Within r2SCAN+rVV10, a single F adatom on bare ZrN(100) (remark: the program warned about an electronic state) is found to have a d$_{min}$(adatom–Zr) at the saddle point of the lowest-energy hopping path of 2.28 angstrom, a h$_{TS}$ of the easiest hop (zero at the clean surface's outermost atom) of 1.69 angstrom, a q$_{Bader}$ at the saddle point of the easiest hop of -0.81 e and an abs(m$_{s}$) of the adatom from Hirshfeld partitioning, saddle point of the lowest-barrier hop of 0.00 Bohr magnetons.